First-principles data

We ran B3LYP on dwornikite (NiSO4·H2O) and found that its Ni spin magnetic moment m_s is 1.73 μB.